Calculated properties

When α-caustic soda is calculated with the RPA on parting layers (on PBEsol's orbitals, with r²SCAN's spacing and relaxation), the ACFDT-RPA exfoliation energy E_exf is 7.9 meV/Å². We ran the RPA on parting layers (on PBEsol's orbitals, with optB86b-vdW's spacing and relaxation) on MoTeSe (space group P-3m1) and found that its ACFDT-RPA exfoliation energy E_exf is 22.0 meV/Å². When barium tin tetrafluoride (BaSnF4) (space group P4/nmm) is calculated with the RPA on parting layers (on PBEsol's orbitals, with r²SCAN+rVV10's spacing and relaxation), the ACFDT-RPA exfoliation energy E_exf is 11.0 meV/Å². When alpha-dibismuth tritelluride is calculated with the RPA on parting layers (on PBEsol's orbitals, with r²SCAN+D4's spacing and relaxation), the ACFDT-RPA exfoliation energy E_exf is 19.5 meV/Å². We ran the RPA on parting layers (on PBEsol's orbitals, with r²SCAN+rVV10's spacing and relaxation) on stannous phosphite (SnHPO3) (space group P21/c) and found that its ACFDT-RPA exfoliation energy E_exf is 14.4 meV/Å². When GaTeI (space group Pnnm) is calculated with the RPA on parting layers (on PBEsol's orbitals, with r²SCAN+rVV10's spacing and relaxation), the ACFDT-RPA exfoliation energy E_exf is 10.9 meV/Å². We ran the RPA on parting layers (on PBEsol's orbitals, with r²SCAN+D4's spacing and relaxation) on ScAgP2Se6 (space group P-31c) and found that its ACFDT-RPA exfoliation energy E_exf is 15.0 meV/Å². When lithium fluorosulfate (LiSO3F) (space group C2/m) is calculated with the RPA on parting layers (on PBEsol's orbitals, with r²SCAN+rVV10's spacing and relaxation), the ACFDT-RPA exfoliation energy E_exf is 7.3 meV/Å². When MgBi2Te4 (space group R-3m) is calculated with the RPA on parting layers (on PBEsol's orbitals, with r²SCAN+rVV10's spacing and relaxation), the ACFDT-RPA exfoliation energy E_exf is 17.0 meV/Å². When CdPb2Br6 (space group P-3) is calculated with the RPA on parting layers (on PBEsol's orbitals, with r²SCAN+rVV10's spacing and relaxation), the ACFDT-RPA exfoliation energy E_exf is 10.7 meV/Å². When palladium(II) sulfite (PdSO3) (space group P21/m) is calculated with the RPA on parting layers (on PBEsol's orbitals, with r²SCAN+rVV10's spacing and relaxation), the ACFDT-RPA exfoliation energy E_exf is 15.2 meV/Å². We ran the RPA on parting layers (on PBEsol's orbitals, with r²SCAN+rVV10's spacing and relaxation) on Tl2GeTeO6 (space group R3) and found that its ACFDT-RPA exfoliation energy E_exf is 8.2 meV/Å². When CaPbCl4 (space group C2/m) is calculated with the RPA on parting layers (on PBEsol's orbitals, with r²SCAN+rVV10's spacing and relaxation), the ACFDT-RPA exfoliation energy E_exf is 9.5 meV/Å². We ran the RPA on parting layers (on PBEsol's orbitals, with r²SCAN+rVV10's spacing and relaxation) on GaTeCl (space group Pnnm) and found that its ACFDT-RPA exfoliation energy E_exf is 13.1 meV/Å². When AgGaP2S6 (space group C2) is calculated with the RPA on parting layers (on PBEsol's orbitals, with r²SCAN+D4's spacing and relaxation), the ACFDT-RPA exfoliation energy E_exf is 15.5 meV/Å². When Ga2Mg2Se4S (space group P-3m1) is calculated with the RPA on parting layers (on PBEsol's orbitals, with r²SCAN+rVV10's spacing and relaxation), the ACFDT-RPA exfoliation energy E_exf is 13.7 meV/Å². When AsSe2 (space group C2) is calculated with the RPA on parting layers (on PBEsol's orbitals, with r²SCAN+D4's spacing and relaxation), the ACFDT-RPA exfoliation energy E_exf is 16.8 meV/Å². We ran the RPA on parting layers (on PBEsol's orbitals, with r²SCAN+rVV10's spacing and relaxation) on aluminum oxide iodide (AlOI) (space group Pca21) and found that its ACFDT-RPA exfoliation energy E_exf is 10.1 meV/Å². We ran the RPA on parting layers (on PBEsol's orbitals, with r²SCAN+D4's spacing and relaxation) on h-boron nitride (space group P63/mmc) and found that its ACFDT-RPA exfoliation energy E_exf is 15.7 meV/Å². When Zr2Se3S3 (space group Pm) is calculated with the RPA on parting layers (on PBEsol's orbitals, with r²SCAN+D4's spacing and relaxation), the ACFDT-RPA exfoliation energy E_exf is 16.1 meV/Å². We ran the RPA on parting layers (on PBEsol's orbitals, with r²SCAN+rVV10's spacing and relaxation) on AlSiSe (space group R-3m) and found that its ACFDT-RPA exfoliation energy E_exf is 12.7 meV/Å². When AgLiCl4 (space group C2/c) is calculated with the RPA on parting layers (on PBEsol's orbitals, with r²SCAN+D4's spacing and relaxation), the ACFDT-RPA exfoliation energy E_exf is 10.1 meV/Å². When InSbSe (space group P21/m) is calculated with the RPA on parting layers (on PBEsol's orbitals, with r²SCAN+rVV10's spacing and relaxation), the ACFDT-RPA exfoliation energy E_exf is 23.9 meV/Å². We ran the RPA on parting layers (on PBEsol's orbitals, with r²SCAN+D4's spacing and relaxation) on C2O (space group Cmcm) and found that its ACFDT-RPA exfoliation energy E_exf is 15.1 meV/Å².